Calculated properties

Crystal, System, Functional, Remark, Reaction energy (electronic) [eV], Reaction free energy at 200 °C with each gas at 1 bar [eV], Reaction free energy at 300 °C with each gas at 1 bar [eV], Reaction free energy at 400 °C with each gas at 1 bar [eV]
the reaction 6 Al(CH3CH(CH2)CH3)3(g) + 1/2 [ScBr3]2(g) → Al3Sc(s) + 3 Al(CH3CH(CH2)CH3)2Br(g) + 12 CH3C(CH2)CH3(g) + 6 H2(g), -, RPBE//rev-vdW-DF2, "this method missed its lab check, putting depositions too far uphill", 5.37, -6.57, -8.69, -10.83
reaction Ru(MeCp)2(g) + 12 (CH3)2NNH2(g) → Ru(s) + 12 CH3NCH2(g) + 12 HCN(g) + 19 H2(g), -, rev-vdW-DF2, "this method missed its lab check, putting depositions too far uphill", 22.23, -4.38, -8.76, -13.19
reaction 27/2 Mo3Si(s) + Mo((CH3)3CN)2(N(CH3)2)2(g) → 7/2 Mo5Si3(s) + Si3N4(s) + 12 Mo2C(s) + 15 H2(g), -, rev-vdW-DF2, "this method missed its lab check, putting depositions too far uphill", -3.85, -14.81, -16.38, -17.98
reaction MoO2I2(g) + 3/8 (CH3)2NNH2(g) → Mo(s) + 3/4 CO2(g) + 3/8 N2(g) + 1/2 H2O(g) + 2 HI(g), -, r²SCAN+rVV10//rev-vdW-DF2, "this method missed its lab check, putting depositions too far uphill", 1.49, -0.17, -0.46, -0.75
reaction Rh(acac)(cod)(g) + 3/4 CH3OH(g) → Rh(s) + CH2CO(g) + 5 C2H4(g) + 7/4 CO(g), "acac: acetylacetonate, cod: 1,5-cyclooctadiene", RPBE//rev-vdW-DF2, "this method missed its lab check, putting depositions too far uphill", 4.20, -1.35, -2.38, -3.39
the reaction NbBr5(g) + 13/12 Si3H8(g) → NbSi2(s) + 5/4 SiBr4(g) + 13/3 H2(g), -, r²SCAN+rVV10//rev-vdW-DF2, "this method missed its lab check, putting depositions too far uphill", -2.26, -3.93, -4.24, -4.55
reaction Ru(EtCp)2(g) + SiH4(g) → RuSi(s) + 2 cyclo[C(CHCH3)CHCHCHCH](g) + 3 H2(g), -, RPBE//rev-vdW-DF2, "this method missed its lab check, putting depositions too far uphill", 0.86, -1.60, -2.03, -2.47
the reaction CoH(PF3)4(g) + 2 SiH2I2(g) → CoSi(s) + SiI4(g) + 4 PF3(g) + 5/2 H2(g), -, r²SCAN+rVV10//rev-vdW-DF2, "this method missed its lab check, putting depositions too far uphill", 1.70, -1.55, -2.16, -2.76
overall reaction TiI₄(g) + (4/3) SiH₃N(CH₃)₂(g) = TiSi(s) + (1/3) SiI₄(g) + (4/3) HN(CH₃)₂(g) + (8/3) HI(g), -, optB88-vdW//rev-vdW-DF2, "this method missed its lab check, putting depositions too far uphill", 2.65, 1.51, 1.28, 1.06
reaction Co(CH2CHCH2)(CO)3(g) + 2 SiH4(g) → CoSi2(s) + 3/2 C2H2(g) + 3 CO(g) + 5 H2(g), -, optB88-vdW//rev-vdW-DF2, "this method missed its lab check, putting depositions too far uphill", 4.34, -0.22, -1.04, -1.88
the reaction Ir(C2H4)2(acac)(g) + 3/2 N2H4(g) → Ir(s) + 2 C2H4(g) + 3 HCN(g) + 2 CO(g) + 5 H2(g), acac: acetylacetonate, optB88-vdW//rev-vdW-DF2, "this method missed its lab check, putting depositions too far uphill", 6.12, -1.92, -3.28, -4.64
reaction Ni(tmeda)Cl2(g) + 3 SiH3N(CH3)2(g) → NiSi2(s) + tmeda(g) + 3 HN(CH3)2(g) + SiCl2(g) + 3 H2(g), tmeda: tetramethylethylenediamine, RPBE//rev-vdW-DF2, "this method missed its lab check, putting depositions too far uphill", -0.54, -3.11, -3.63, -4.15